[r²SCAN+rVV10//rev-vdW-DF2] reaction Ru(C6H6)(chd)* + O* → Ru(cyclo[CCHCHCHCHCH])(chd)* + OH* on Ru(10-11), chd: 1,3-cyclohexadiene (remark: the same calculation in rev-vdW-DF2 missed its lab check): activation energy relative to the separately adsorbed reactants = 1.41 eV